Ta2Ru3Al [No. 123] / hybrid DFT (HSE06) (remark: doubtful: it includes the strain energy of another functional's geometry) / formation energy from the elements -0.75 eV atom⁻¹
GaNbO4 [Pnc2] / DFT (r2SCAN) / formation energy from the elements -2.59 eV atom⁻¹
InGa3Al2N6 [No. 157] / hybrid DFT (HSE06) / theoretical largest energy gap near the Fermi level 3.376 eV / theoretical gap between the highest occupied and lowest unoccupied levels 3.376 eV
Ni2AsSe2 [No. 194], isolated sheet, 4-layer-thick film / r2SCAN+D3(BJ) / near-Fermi-level density of states (DOS, window half-width ≈ 0.2 eV) 0.468 states/eV per atom
Zn6S3Se2Te [No. 21], neutral vacancy on the S sublattice (VS) (site 1 of 2), 24-atom host supercell / DFT (PBEsol) / theoretical largest energy gap near the Fermi level 1.676 eV / theoretical gap between the highest occupied and lowest unoccupied levels 1.676 eV
Pb4Sn3S6Se [No. 8], Au incorporated on the Pb sublattice (AuPb) (site 1 of 4), 1 in every 12 substituted / DFT (r2SCAN) (remark: doubtful) / ΔE_sub 1.68 eV
ordered YSn1.5Si0.5 [No. 20] / HISS (remark: doubtful: the cell and its end members may not have kept one structure) / YSi2–YSn2 mixing energy (I41/amd endmembers as reference) 63.83 meV atom⁻¹
ordered Ni2Ge0.5Si0.5 [No. 99], Pt incorporated on the Ni sublattice (PtNi) (12-fold site), 1 in every 16 substituted / DFT (PBEsol) / near-Fermi-level density of states (DOS, window half-width ≈ 0.4 eV) 0.311 states/eV per atom
Hf3ZrS6Se2 [Pm], neutral Hf vacancy (site 3 of 3), 24-atom cell / rVV10 / theoretical largest energy gap near the Fermi level 0.851 eV / theoretical gap between the highest occupied and lowest unoccupied levels 0.851 eV
BaPt2Sb2 [No. 12] / DFT (PBEsol) / formation energy from the elements -0.82 eV atom⁻¹
magnesium telluride [No. 166], isolated sheet, 3-layer-thick film / DFT (LDA) / cleavage energy E_cl 0.13 J/m²
CdCl2-type cadmium bromide, isolated sheet, 3-layer-thick film / DFT (LDA) / VBM depth below vacuum 7.36 eV
MgS2C2O6F6 [No. 148] / r2SCAN+D3(BJ) / V/N 12.9 Å³/atom
Ir2Si [No. 62], Sn incorporated on the Si sublattice (SnSi), 1 in every 8 substituted / DFT (r2SCAN) / near-Fermi-level density of states (DOS, window half-width ≈ 0.4 eV) 0.465 states/eV per atom
ordered Si0.5Ge0.5 [No. 44], neutral Si antisite on the Ge site (SiGe) (next to 3 Ge and 1 Si), Si-rich environment, 32 atoms per supercell / DFT (LDA) / E_form 0.05 eV
ZrRhAl2 [No. 123], Sn incorporated on the Al sublattice (SnAl), 1 in every 16 substituted / hybrid DFT (HSE06) / ΔE_sub 0.83 eV
Ca4Al6O13 [I-43m], Fe substituting for Al, 1 in 12 / DFT (PBEsol) (remark: doubtful: two programs disagree under PBEsol) / ΔE_sub 4.99 eV
ordered HfSnS2.5Se1.5 [No. 6], Sb incorporated on the S sublattice (SbS) (site 2 of 5), 1 in every 10 substituted / DFT (LDA) (remark: doubtful: it includes the strain energy of another functional's geometry) / ΔE_sub 2.99 eV
dihafnium nitride [No. 164], (10-10) facet, film 13.9 angstroms in thickness / r2SCAN+SOC / near-Fermi-level density of states (DOS, window half-width ≈ 0.2 eV) 0.821 states/eV per atom
BaPdSn3, (100) film, about 10 Å thick, with Pt for the outermost Pd / HISS+SOC (remark: doubtful) / near-Fermi-level density of states (DOS, window half-width ≈ 0.2 eV) 0.353 states/eV per atom
ordered Mg0.75Zn0.25Pt [No. 12], In incorporated on the Mg sublattice (InMg) (next to 8 Pt and 4 Zn), 1 in every 12 substituted / DFT (r2SCAN) / unit-cell parameter a 5.846 Å / b-axis length 5.845 Å / cell length c 7.717 Å / mean dopant-site bond length (CN = 12) 2.811 Å / lattice volume change on a per-atom basis 1.120 %
Nb6Mn5Ru [No. 71] / PET-OMat-S (machine-learned potential) (remark: without LO-TO splitting) / ω_max(Γ) 255 1/cm
Ag3Cu2Al5 [Cm], Ga substituting for Al (next to 1 Ag, 6 Al and 5 Cu), 1 in 15 / hybrid DFT (HSE06) / ΔE_sub 0.12 eV
ScHfRhZn [No. 99], In incorporated on the Zn sublattice (InZn), 1 in every 8 substituted / MS0 (remark: doubtful: it includes the strain energy of another functional's geometry) / ΔE_sub -0.02 eV
MnCo2NiPt4 [No. 42] / MGGAC / near-Fermi-level density of states (DOS, window half-width ≈ 0.4 eV) 0.655 states/eV per atom / spin polarization near the Fermi level -44.90 % / highest spin moment of any atom 4.001 μ_B
Ba4GeTeI2 [No. 10] / hybrid DFT (HSE06) / theoretical largest energy gap near the Fermi level 0.419 eV / theoretical gap between the highest occupied and lowest unoccupied levels 0.419 eV
Nb3Au2 [No. 139], Ir incorporated on the Au sublattice (IrAu), dopant: Ir, 10% / DFT (r2SCAN) / unit-cell parameter a 3.391 Å / cell length c 15.32 Å / mean dopant-site bond length (CN = 14) 3.016 Å / lattice volume change on a per-atom basis -0.361 %
Ta4WC5 [C2/m], (100) surface, 18.0 Å film / DFT (r2SCAN) / workfunction 4.28 eV
ordered Sr0.25Ca0.75O [No. 221] / DFT (LDA) / theoretical largest energy gap near the Fermi level 3.182 eV / theoretical gap between the highest occupied and lowest unoccupied levels 3.182 eV
ScSe5 [No. 63], isolated sheet, 1-layer / r2SCAN+rVV10+SOC (remark: doubtful) / near-Fermi-level density of states (DOS, window half-width ≈ 0.2 eV) 0.303 states/eV per atom
Ca2RhAgN [P4/mmm], Zr substituting for Ca, 1 in 12 / r2SCAN+D3(BJ)-ATM / ΔE_sub 0.03 eV
C40 titanium disilicide [No. 180], (0001) facet, film 4.4 angstroms in thickness / DFT (PBEsol) / surface energy σ 2.06 J/m²